ε-FeO(OH) / r2SCAN+rVV10 / maximum altermagnetic splitting ΔE_max: 0.49 eV / average AM spin splitting: 0.112 eV / energy gain of the most stable altermagnetic configuration over the lowest non-altermagnetic one: 53.0 meV per magnetic atom
TlFeO3 in Pnma / r2SCAN+U / maximum altermagnetic splitting ΔE_max: 0.18 eV / average AM spin splitting: 0.022 eV / energy gain of the most stable altermagnetic configuration over the lowest non-altermagnetic one: 23.3 meV per magnetic atom
AgCo2SeCl3 in P2221 / r2SCAN / maximum altermagnetic splitting ΔE_max: 0.39 eV / average AM spin splitting: 0.071 eV / energy gain of the most stable altermagnetic configuration over the lowest non-altermagnetic one: 5.0 meV per magnetic atom
KMn2SbTe in I4mm / r2SCAN / maximum altermagnetic splitting ΔE_max: 0.62 eV / average AM spin splitting: 0.257 eV / energy gain of the most stable altermagnetic configuration over the lowest non-altermagnetic one: 2.8 meV per magnetic atom
Mn2CrBrCl5 in Pmn21 / r2SCAN+U+rVV10 / maximum altermagnetic splitting ΔE_max: 0.28 eV / average AM spin splitting: 0.122 eV
Ba2Ni2O5 in C2 / r2SCAN / maximum altermagnetic splitting ΔE_max: 0.13 eV / average AM spin splitting: 0.020 eV / energy gain of the most stable altermagnetic configuration over the lowest non-altermagnetic one: 3.1 meV per magnetic atom
VF2 in I41/amd / r2SCAN+U / maximum altermagnetic splitting ΔE_max: 0.20 eV / average AM spin splitting: 0.047 eV / energy gain of the most stable altermagnetic configuration over the lowest non-altermagnetic one: 0.9 meV per magnetic atom
KFeF3 in I4/mcm / r2SCAN+U / maximum altermagnetic splitting ΔE_max: 0.05 eV / average AM spin splitting: 0.013 eV / energy gain of the most stable altermagnetic configuration over the lowest non-altermagnetic one: 9.9 meV per magnetic atom
Cu2Co2SnS5 in C2 / r2SCAN / maximum altermagnetic splitting ΔE_max: 0.24 eV / average AM spin splitting: 0.046 eV / energy gain of the most stable altermagnetic configuration over the lowest non-altermagnetic one: 7.2 meV per magnetic atom
Mn2O(SO4) in I41/amd / r2SCAN+U / maximum altermagnetic splitting ΔE_max: 0.30 eV / average AM spin splitting: 0.059 eV / energy gain of the most stable altermagnetic configuration over the lowest non-altermagnetic one: 0.1 meV per magnetic atom
CoMn2O4 in I41/amd / r2SCAN+U / maximum altermagnetic splitting ΔE_max: 0.15 eV / average AM spin splitting: 0.031 eV / energy gain of the most stable altermagnetic configuration over the lowest non-altermagnetic one: 0.3 meV per magnetic atom
Fe2O(PO4) in C2/c / r2SCAN+U / maximum altermagnetic splitting ΔE_max: 0.55 eV / average AM spin splitting: 0.192 eV / energy gain of the most stable altermagnetic configuration over the lowest non-altermagnetic one: 57.9 meV per magnetic atom
LiFe(CN2)2 in Pnnm / r2SCAN / maximum altermagnetic splitting ΔE_max: 0.46 eV / average AM spin splitting: 0.088 eV / energy gain of the most stable altermagnetic configuration over the lowest non-altermagnetic one: 44.2 meV per magnetic atom
LiFeO2 in Pnnm / r2SCAN / maximum altermagnetic splitting ΔE_max: 0.78 eV / average AM spin splitting: 0.164 eV / energy gain of the most stable altermagnetic configuration over the lowest non-altermagnetic one: 112.7 meV per magnetic atom
Fe3VS4 in P63mc / r2SCAN+rVV10 / maximum altermagnetic splitting ΔE_max: 0.22 eV / energy gain of the most stable altermagnetic configuration over the lowest non-altermagnetic one: 56.7 meV per magnetic atom
Fe(OH)2F in Cc / r2SCAN / maximum altermagnetic splitting ΔE_max: 0.14 eV / average AM spin splitting: 0.045 eV / energy gain of the most stable altermagnetic configuration over the lowest non-altermagnetic one: 68.1 meV per magnetic atom